Crystal; Space group; Case; Theory; Remark; Surface energy σ [J/m2]
(010)-oriented Cu2SiTe2Se surface; #36; -; r2SCAN+rVV10; -; 0.41
(110)-oriented La2BeB7 surface; #100; -; DFT (r2SCAN); -; 1.96
Mg3Ga2Te4O18; P321; (30-32) surface; DFT (r2SCAN); -; 1.22
(001)-oriented Zr5Ir3Au7 surface; #44; -; DFT (r2SCAN); -; 1.61
(111)-oriented ReIrGa5Si surface; #12; -; DFT (r2SCAN); -; 1.02
WS2; P-62c; (0001) surface; r2SCAN+D4; -; 0.14
(10-11)-oriented Sc2Fe3Co surface; #194; -; DFT (r2SCAN); -; 2.23
(110)-oriented HgAl2SiO6 surface; #14; -; DFT (r2SCAN); perhaps lowered by a distortion; 0.94
TaNbWOs; F-43m; (111) surface; DFT (r2SCAN); -; 3.48
SrCa(SO4)2; Pmmn; (100) surface; DFT (r2SCAN); -; 0.33
(0001)-oriented Ca3Hf5Zr2N10 surface; #166; -; DFT (r2SCAN); -; 1.86
LaDyO2Cl2; P4/nmm; (103) surface; r2SCAN+rVV10; -; 0.88
(211)-oriented ScHfFe4 surface; #216; -; DFT (r2SCAN); -; 2.38
(001)-oriented Cs2Sc3O2N2 surface; #11; -; r2SCAN+rVV10; -; 0.08
(301)-oriented Cd2Al2O5 surface; #46; -; DFT (r2SCAN); may be polar; 1.32
(110)-oriented Ir2ReO6 surface; #136; -; DFT (r2SCAN); -; 1.52